## low-density amorphous InGaZnO₄ (5.53 g/cm³), In atom (bonded to 5 O; 3.89 Å from the defect) at an O vacancy (charge 0; the missing O was bonded to 1 In, 1 Ga and 1 Zn; nearest metals Ga at 1.5 Å, Zn at 1.7 Å, In at 2.1 Å, Ga at 2.8 Å and Ga at 3.3 Å)
LAK on r²SCAN geometries results
remark: such values missed their lab check, which had only other elements; a learned potential made the glass
QCC C_Q for In-115: 214 MHz